LAK on r2SCAN geometries gives an O atom (bonded to 1 In and 3 Zn; 3.58 Å from the defect) at an O vacancy holding one H (charge +1; as H on metal; the missing O was bonded to 4 In and 1 Zn; nearest metals Zn at 2.1 Å, In at 2.3 Å, In at 2.3 Å, In at 2.5 Å and In at 2.7 Å) in amorphous In-Zn oxide (In:Zn = 2:1) (remark: such values missed their lab check; a learned potential made the glass; the sign means little, as η is near 1) a nuclear quadrupole coupling constant C_Q of ¹⁷O of 2.27 MHz.
HSE06 on r2SCAN geometries predicts that an O atom (bonded to 3 Ga; 3.97 Å from the defect) at an O vacancy holding two H (charge +2; as one H on metal and a hydroxyl; the missing O was bonded to 3 Ga; nearest metals Ga at 1.9 Å, Ga at 1.9 Å, Ga at 3.1 Å, Ga at 3.8 Å and Ga at 3.9 Å) in amorphous In-Ga-O with In:Ga = 1:5 (remark: such values missed their lab check; a learned potential made the glass) has a nuclear quadrupole coupling constant C_Q of ¹⁷O of 7.09 MHz.
r2SCAN predicts that an O atom (bonded to 2 Ga and 1 Zn; 3.82 Å from the defect) at interstitial H (charge -1; as H on metal; nearest metals Zn at 1.7 Å, Zn at 1.8 Å, Ga at 3.1 Å, Zn at 3.1 Å and Ga at 3.2 Å) in a-InGaZnO (In:Ga:Zn = 3:2:1) (remark: such values missed their lab check; a learned potential made the glass; usually not the lowest form at this charge) has a nuclear quadrupole coupling constant C_Q of ¹⁷O of 5.77 MHz and a quadrupole asymmetry parameter η of 0.64.
HSE06 on r2SCAN geometries predicts that an O atom (bonded to 1 In, 1 Ga and 1 Zn; 2.24 Å from the defect) at an O vacancy (charge +2; the missing O was bonded to 1 In, 1 Ga and 1 Zn; nearest metals In at 2.1 Å, Ga at 2.4 Å, Zn at 2.7 Å, Ga at 3.6 Å and Ga at 3.7 Å) in a-InGaZnO4 obtained at a quenching rate of 3 K ps⁻¹ (remark: such values missed their lab check; a learned potential made the glass; includes a lasting rearrangement of the glass) has a nuclear quadrupole coupling constant C_Q of ¹⁷O of 5.53 MHz.